Within HSE06 on r²SCAN geometries, Mg-substituted InSb (F-43m, 3.12% Mg occupancy on the In site, 4.5×10²⁰ cm⁻³) (periodic array of neutral dopants, at the undoped r2SCAN+rVV10 lattice, no spin-orbit coupling) (remark: this method missed its lab check) is found to have an increase in the optical absorption threshold energy of 0.444 eV, a m*_opt (holes) of 0.377 m₀ and a bare plasma energy of 1.28 eV.